Compound	Symmetry	System	Method	Remark	Result
Cu2MgSiS4	Pc, monoclinic	-	r2SCAN+rVV10	doubtful	hole mass (harmonic mean over directions) 1.006 m_e
wurtzite CdS	P63mc	-1% uniaxial strain along [1-100]	Stillinger-Weber (force field)	-	energy relative to the unstrained cell 0.819 meV/atom; uniaxial stress, positive in tension -1.058 GPa
La3Ni2Au2	C2/m, monoclinic	-	hybrid DFT (HSE06)	-	density of states within about 0.4 eV of the Fermi level 0.571 states/eV per atom
NbV2C2	R-3m	-	r2SCAN-L	-	density of states within about 0.2 eV of the Fermi level 0.534 states/eV per atom
Co2NiSi3P6	C2, monoclinic	-1.2% equibiaxial strain in (010)	hybrid DFT (HSE06)	doubtful	computed smallest direct gap 0.601 eV
Mg4RhNi	P4/mmm	-	hybrid DFT (HSE06)	-	formation energy -0.3 eV per atom
BeCd3Te3S	Cm, monoclinic	-	DFT (r2SCAN)	-	static dielectric constant 11
Ga2AlBAs4	P3m1, trigonal	-	GFN1-xTB (tight binding)	without LO-TO splitting	highest zone-center phonon 598 cm⁻¹
TaNbV3	Cm	at 12 GPa	DFT (r2SCAN)	-	lowest optical phonon at the zone centre (negative if imaginary) 139.0 cm⁻¹
TaIrRhNi	Pmmm, orthorhombic	using the HfIrRhNi cell parameters	DFT (PBEsol)	-	magnetic moment 0.0 μB per atom
Ga2Al3As3Sb2	Imm2	-	DFT (LDA)	doubtful: it includes the strain energy of another functional's geometry	formation energy -0.3 eV per atom
SbAsO4	I41/a, tetragonal	-	DFT (PBEsol)	-	lowest optical phonon at the zone centre (negative if imaginary) -42.01 cm⁻¹; mean electronic relative permittivity 6.427; long-wavelength refractive index (mean over directions) 2.535; birefringence (extraordinary less ordinary index) -0.052